Simulation summary

M-type TaYO₄, cadmium replacing tantalum, 1-in-4 replacement by MS1 (remark: doubtful: it includes the strain energy of another functional's geometry) => energy of substitution 11.56 eV